{"compound": "strontium platinum silicide Sr₂Pt₄Si₃", "space_group": "I-4m2", "method": "GGA-PBEsol", "theoretical band gap [eV]": 0.00}
{"compound": "cesium silver oxide CsAgO", "space_group": "I4/mmm", "system": "neutral Cu interstitial defect, 36-atom supercell, referenced to the pure elements", "method": "r2SCAN+rVV10", "remark": "doubtful: it includes the strain energy of another functional's geometry", "formation energy [eV]": 0.96}
{"compound": "RaAs₂O₆", "space_group": "P-31m", "method": "BEEF-vdW", "mean electron effective mass [m_e]": 0.42}
{"compound": "Li2CdGeO4", "space_group": "Pmn21", "system": "Hg substituting for Cd, 1 in 4", "method": "LAK", "median energy of the optical transitions [eV]": 9.796}
{"compound": "CuSe₂Cl", "space_group": "P2₁/c", "method": "HSE06+D3(BJ)", "remark": "doubtful", "hole mass (harmonic mean over directions) [m_e]": 1.066}
{"compound": "Ti5Ge3", "space_group": "P63/mcm", "system": "Cu substituting for Ge, 1 in 12", "method": "GGA-PBEsol", "substitution energy [eV]": 2.08}
{"compound": "V-Mo compound VMo₂", "space_group": "I4/mmm", "system": "neutral H interstitial defect, 27 atoms/cell", "method": "LDA", "density of states within about 0.4 eV of the Fermi level [states/eV per atom]": 0.553}
{"compound": "Hf-Ti-In-Al compound HfTiInAl", "space_group": "P4mm", "system": "neutral Ti-on-Hf antisite, 32-atom supercell, referenced to the pure elements", "method": "r2SCAN+SOC", "remark": "doubtful: it includes the strain energy of another functional's geometry", "formation energy [eV]": -0.08}